When triclinic Hf₃TiGe₇TcF₃₂ in No. 1 is calculated with r²SCAN+rVV10, the E_form is -2.94 eV atom⁻¹.